First-principles data

Calculations on Sb4SSeTe4 (Cm) with r²SCAN+D3(BJ) yield an average distance from Sb to its 6 nearest neighbors of 3.014 Å. With DFT-PBEsol, we obtain for ZrTaC (P2₁/m, monoclinic) (remark: without LO-TO splitting) an ω_max(Γ) of 631 cm⁻¹. With DFT-HSE06, we obtain for W2N (P63/mmc) (+1.6% biaxial strain in the (0001) plane, other dimensions held) a computed band gap of 0.00 eV. Calculations on AgGeSb (F4̄3m, cubic) with DFT-PBEsol yield a density ρ of 7.325 g cm⁻³, an average nearest-neighbor distance ⟨dNN⟩ of 2.813 Å, a unit-cell edge length a of 6.496 Å and a mean bond length between the Ge site and its 4 nearest neighbours of 2.813 Å. With DFT (LDA), we obtain for Fe2Pd3Au (P4/mmm) a cell volume per atom of 13.7 Å^3/atom. Calculations on Na₃HCl₂ (P3̄m1, trigonal) with DFT-PBEsol yield a static k value of 8.5. With PET-OMAD-S (machine-learned potential), we obtain for Cd₂Zn₂SeTe₃ (R3m, rhombohedral) (remark: without LO-TO splitting) an ω_max(Γ) of 194 cm⁻¹. With r²SCAN-L, we obtain for WAlSe₄ (Cmmm, orthorhombic) a density of states within about 0.2 eV of the Fermi energy of 0.688 states/eV per atom.